Simulation summary

TiNbC (I4<sub>1</sub>md, #109); HSE06; average DOS within approximately ±0.4 eV of the Fermi level: 0.452 states/eV per atom
SrAuSi<sub>3</sub> (Fmm2, #42); HSE06; average DOS within approximately ±0.4 eV of the Fermi level: 0.200 states/eV per atom
Zr<sub>3</sub>Te<sub>3</sub>SSe<sub>2</sub> (Cm, #8); LDA; average DOS within approximately ±0.4 eV of the Fermi level: 0.263 states/eV per atom; formation energy referenced to the Cm phases of Zr<sub>3</sub>S<sub>4</sub>Se<sub>2</sub> and Zr<sub>3</sub>Te<sub>4</sub>Se<sub>2</sub>: 8.841 meV per atom
TiAg (P4/mmm, #123); SG4; average DOS within approximately ±0.4 eV of the Fermi level: 1.203 states/eV per atom; highest Γ-point phonon frequency of the simulation cell: 265.6 cm⁻¹
ScPtNiIn (I-4m2, #119); HISS; average DOS within approximately ±0.4 eV of the Fermi level: 0.381 states/eV per atom; highest Γ-point phonon frequency of the simulation cell: 252.9 cm⁻¹
Al<sub>4</sub>P<sub>3</sub>N (Pm-3m, #221); r²SCAN; average DOS within approximately ±0.4 eV of the Fermi level: 0.215 states/eV per atom; highest Γ-point phonon frequency of the simulation cell: 406.1 cm⁻¹
TiS (P63/mmc); r2SCAN+rVV10; average DOS within approximately ±0.4 eV of the Fermi level: 0.582 states/eV per atom
Ta2VC3 (P4/nmm); GGA-PBEsol; average DOS within approximately ±0.4 eV of the Fermi level: 0.424 states/eV per atom; VRH shear modulus G: 218.8 GPa; polycrystalline Young's modulus (Hill): 537.0 GPa; C11: 628.1 GPa; C12: 248.4 GPa; C13: 133.2 GPa
Pb<sub>4</sub>ZnCuO<sub>6</sub> (C2/m, #12), constrained to the Ba<sub>4</sub>ZnCuO<sub>6</sub> lattice; AM05 (remark: doubtful: the run may have ended in a false, metastable or unconverged electronic or spin state); average DOS within approximately ±0.4 eV of the Fermi level: 0.269 states/eV per atom; highest spin moment of any atom: 0.000 Bohr magnetons
Ca<sub>2</sub>RhNiZn (Cm, #8); GGA-PBEsol; average DOS within approximately ±0.4 eV of the Fermi level: 0.538 states/eV per atom; highest Γ-point phonon frequency of the simulation cell: 231.8 cm⁻¹
Al2HfN2 (C2/m); rVV10; average DOS within approximately ±0.4 eV of the Fermi level: 0.295 states/eV per atom
BaAuAgSn<sub>2</sub> (F222, #22); r²SCAN; average DOS within approximately ±0.4 eV of the Fermi level: 0.379 states/eV per atom; highest Γ-point phonon frequency of the simulation cell: 156.6 cm⁻¹
Ta<sub>2</sub>Pd<sub>3</sub>Ru<sub>3</sub>Si<sub>4</sub> (I4/mmm, #139); HSE06; average DOS within approximately ±0.4 eV of the Fermi level: 0.489 states/eV per atom; formation energy referenced to the P4/mmm phases of TaRu<sub>3</sub>Si<sub>2</sub> and TaPd<sub>3</sub>Si<sub>2</sub>: 69.68 meV per atom
Ba<sub>2</sub>PtZnSb<sub>2</sub> (Amm2, #38); r2SCAN+SOC; average DOS within approximately ±0.4 eV of the Fermi level: 0.473 states/eV per atom
W<sub>2</sub>O<sub>2</sub>ClF<sub>5</sub> (C2/m, #12); LDA; average DOS within approximately ±0.4 eV of the Fermi level: 0.563 states/eV per atom
Sr2PdPtSb2 (Pc), on the lattice of Sr2PdPtAs2; r2SCAN+D3(BJ)-ATM; average DOS within approximately ±0.4 eV of the Fermi level: 0.365 states/eV per atom
SrCo<sub>3</sub>Ga<sub>2</sub> (P6/mmm, #191); PBEsol+SOC; average DOS within approximately ±0.4 eV of the Fermi level: 1.225 states/eV per atom; highest spin moment of any atom: 0.817 Bohr magnetons; largest single-atom μ<sub>orb</sub> (magnitude): 0.093 Bohr magnetons
ordered PtS<sub>0.75</sub>Se<sub>1.25</sub> (P3m1, #156), (0001) biaxial strain, ε = +2%; rMGGAC; average DOS within approximately ±0.4 eV of the Fermi level: 0.156 states/eV per atom
YLu3Sb2Te2 (Cm); HISS; average DOS within approximately ±0.4 eV of the Fermi level: 0.333 states/eV per atom; formation energy referenced to the R-3m phases of Y<sub>2</sub>SbTe and Lu<sub>2</sub>SbTe: -0.431 meV per atom
Ba2La2AsP (Imma); GGA-PBEsol; average DOS within approximately ±0.4 eV of the Fermi level: 1.029 states/eV per atom
MnW<sub>5</sub>Si<sub>2</sub> (P-4m2, #115); GGA-PBEsol; average DOS within approximately ±0.4 eV of the Fermi level: 0.554 states/eV per atom; VRH shear modulus G: 140.6 GPa; polycrystalline Young's modulus (Hill): 363.3 GPa; highest Γ-point phonon frequency of the simulation cell: 371.1 cm⁻¹; formation energy referenced to the Pm-3n phases of Mn<sub>3</sub>Si and W<sub>3</sub>Si: 33.92 meV per atom; Poisson's ratio (Voigt–Reuss–Hill average): 0.292
Ca<sub>2</sub>ZnRu<sub>2</sub> (C2/m, #12); r2SCAN+rVV10; average DOS within approximately ±0.4 eV of the Fermi level: 0.411 states/eV per atom
Mg2La2Ag2SiGe3 (C2); r²SCAN; average DOS within approximately ±0.4 eV of the Fermi level: 0.405 states/eV per atom; highest Γ-point phonon frequency of the simulation cell: 339.5 cm⁻¹; formation energy referenced to the I-4m2 phases of MgLaAgSi<sub>2</sub> and MgLaAgGe<sub>2</sub>: 0.852 meV per atom
Mg2Pd3Si (R-3m); optB88-vdW; average DOS within approximately ±0.4 eV of the Fermi level: 0.268 states/eV per atom